First-principles data

BaVCl6 (space group R-3) was studied in r2SCAN, where its me* equals 1.76 m_e.
Within PBEsol, CeSF (space group P4/nmm) is found to have a density of states within about 0.2 eV of the Fermi energy of 2.317 states/eV per atom, a spin polarization near the Fermi level of 95.61 % and a largest atomic spin magnetic moment of 0.867 μB.
Sc₅RbTe₄Se₄ (space group Cm, monoclinic) ((001) biaxial strain, ε = +2.4%) was studied in PBEsol, where its computed direct band gap equals 0.677 eV.
Within r2SCAN, NbMn₂NiO₆ (space group P1, triclinic) is found to have an aggregate shear-wave velocity VS of 3.454 km s⁻¹ and a θD from elastic constants of 521.9 K.